Formula & Symmetry & Method & Remark & Mean electron effective mass [m_e] \\
\hline
Rb2MgCdF6 & Fm-3m & mBEEF & - & 0.59 \\
SrCaPb$_2$TeSe$_2$S & Pm & r2SCAN-L & - & 0.26 \\
NaAuS & Cmcm & PBEsol & doubtful: two programs disagree under PBEsol & 0.47 \\
MgGeN2 & R3m & MGGAC & - & 0.19 \\
Cd$_3$Zn$_3$S$_5$Se & P3m1 & PBEsol & - & 0.13 \\
RbGaBr6 & P1 & PBEsol & doubtful & 1.96 \\
scandium niobate & Pnc2 & HISS & - & 2.14 \\
Li4SrAs2 & R-3m & r2SCAN & - & 0.41 \\
Al2PBi & I-42d & mBEEF & doubtful & 0.34 \\
Ag$_2$Hg$_2$P$_2$Se$_5$S$_3$ & P1 & rMS-RPBEl & - & 0.23 \\
BaLaAuS$_3$ & Cmcm & PBEsol & - & 1.29 \\
Sn2SiS3Se3 & P3m1 & rVV10 & - & 0.55 \\